Simulation summary

Formula; Symmetry; System; Functional; Remark; Result
β-zirconium monosilicide; -; +3% biaxial strain parallel to (010); MACE-MPA-0 (machine-learned potential); without LO-TO splitting; highest phonon wavenumber at q = 0 (without LO–TO splitting) 320 cm⁻¹
Pb₃SnO₆; No. 148; at p = 6 GPa; PET-OMat-S (machine-learned potential); -; frequency of the lowest Γ-point optical mode (negative values denote imaginary frequencies) 43.95 cm⁻¹
MgZn2S2Se; I-4m2; -; r2SCAN; -; "unit-cell edge length a 3.939 angstrom; c-axis lattice parameter 16.70 angstrom; calculated density 3.820 g/cm^3; mean nearest-neighbour distance 2.387 angstrom; minimum first-shell coordination distance d_min of Zn 2.361 angstrom; distance from Zn to its farthest first-shell neighbor 2.439 angstrom"
MgHg₂Zn₃Te₆; No. 156; uniaxial [0001] strain of -3.6%, laterally clamped; PET-OMAD-S+D3(BJ) (machine-learned potential); -; "E(ε) − E(0) 10.99 meV per atom; uniaxial stress (tension positive) -3.343 GPa"
Na₂TiTeO₆; No. 225; -; PBEsol; -; cell volume per atom 11.4 A^3/atom
LiCdPTe₄; No. 82; -; PBEsol; doubtful; "average electronic part of the relative permittivity 8.976; zero-frequency electronic refractive index (directional average) 2.996"
Ba₂Ca₃Bi₂O₂; No. 115; -; HISS+SOC; doubtful: the cell and its end members may not have kept one structure; alloy formation enthalpy from the P4/mmm parent compounds Ba₅Bi₂O₂ and Ca₅Bi₂O₂ 59.05 meV per atom
Y₂ZrAg₃; No. 164; keeping the Y₂ZrRh₃ lattice; LDA; -; calculated E_g 0.00 eV